Simulation summary

When Ca2SrMgSi2 (space group P21/c) is calculated with PW91 (remark: doubtful: it includes the strain energy of another functional's geometry), the ΔHf is -0.46 eV atom⁻¹.